Simulation summary

borosilicate glass with four B to 15 Si (modelled as Si30B8O72), reaction Si-O + HF → Si-F + H-O of one molecule with one Si-O bond, at one 1.63 Å bond picked as typical, with the attacked Si bonded to 4 O, and the leaving O to 2 Si at an angle of 124° to the bond
functional: r²SCAN on r²SCAN+rVV10 geometries
remark: the same calculation in r2SCAN+rVV10 missed its lab check on reaction energies; the glass is a bond-switching model
reaction energy (from the free gas and the empty glass, negative if favourable): -0.02 eV

reaction Cu(hfac)* + O* → Cu(CF3C(O)CC(CF3)O)* + OH* on Cu(111), hfac: hexafluoroacetylacetonate
functional: r²SCAN+rVV10//rev-vdW-DF2
remark: this method puts whole depositions too far uphill
reaction energy (each species adsorbed separately): 0.03 eV

SiBr2I2(ads) → SiBr2I(ads) + I(ads) on Si-terminated C54-phase TiSi2(111)
functional: r²SCAN+rVV10//rev-vdW-DF2
remark: not checked against measurements
reaction energy (each species adsorbed separately): -1.18 eV

CH2CHC(ads) → CHCHC(ads) + H(ads) on Si-terminated IrSi(011) (axes b < a < c)
functional: r²SCAN+rVV10//rev-vdW-DF2
remark: not checked against measurements
reaction energy (each species adsorbed separately): 0.07 eV

the reaction SiHI* → SiI* + H* on Si-terminated PtSi(011) (axes b < a < c)
functional: rev-vdW-DF2
remark: not checked against measurements
reaction energy (each species adsorbed separately): -0.49 eV

amorphous SiO2 with 4.1 OH/nm², reaction O-H* + SiH2I2 → O-SiHI2* + H2, in-plane cell area 1.45 nm²
functional: ωB97M-V//r²SCAN+rVV10
remark: not checked against measurements; one patch of a glass that a learned potential made; the slab has a lower form
reaction energy (from the separated reactants to the adsorbed products): -1.13 eV
reaction energy (from the separated reactants to the separated products): -1.08 eV
desorption energy of the gaseous product: 0.05 eV

amorphous Si3N4 with 4.3 F and 4.3 NH per nm², reaction BuSH → SBu* + H* (by S-H scission, opening one of the surface's Si-N bonds; BuSH = butanethiol), 1.16 nm² cell
functional: HSE06-D3(BJ)//r²SCAN+rVV10
remark: not checked against measurements; its edge-sharing tetrahedra may be unusually reactive; one patch of a glass that a learned potential made; the slab has a lower form
reaction energy (from the separated reactants to the adsorbed products): -0.72 eV

Si0.5Ge0.5(100)-(2×1) with one F per dimer atom, etch step (*Si)SiF3 + F(g) → *Si• + SiF4(g) (F• breaking the last Si-Si back bond; once the site has reacted with 2 F2), site where one silicon atom initially binds three fluorine atoms at 1.56, 1.59 and 1.60 Å and a second silicon at 2.34 Å, in-plane cell area 1.22 nm²
functional: RPBE//r²SCAN+rVV10
remark: not checked against measurements; one random arrangement of the alloy
reaction energy (from the separated reactants to the separated products): -4.93 eV

bond scission of adsorbed SiF3CH3 that gives CH3* and SiF3* on the Si-terminated (111) surface of NiSi2
functional: optB88-vdW//rev-vdW-DF2
remark: not checked against measurements
reaction energy (each species adsorbed separately): -0.51 eV

the reaction CH3CCHC(C)O* → CH3CCHCC* + O* on Mo(321)
functional: rev-vdW-DF2
remark: not checked against measurements
reaction energy (each species adsorbed separately): -1.52 eV

hfac ligand transfer from SiH2OC(CF3)(CHC(CF3)(O))* to the Ir(111) surface to give SiH2*, hfac: hexafluoroacetylacetonate
functional: r²SCAN+rVV10//rev-vdW-DF2
remark: not checked against measurements; a pose with a barely broken bond is lower
reaction energy (each species adsorbed separately): 0.14 eV

hydroxylated wurtzite ZnO(0001) with 5.6×10¹⁴ cm⁻² bridging OH groups, reaction O-ZnEt* + OH → O-Zn(OH)* + Et (ligand's substitution by a radical; following O-H* + ZnEt2 → O-ZnEt* + C2H6; the grafted Zn is bonded to one O and one OH of the surface), in-plane supercell area 1.08 nm²
functional: r²SCAN+rVV10
remark: not checked against measurements; the polar slab has an unscreened field
reaction energy (from the separated reactants to the separated products): -1.75 eV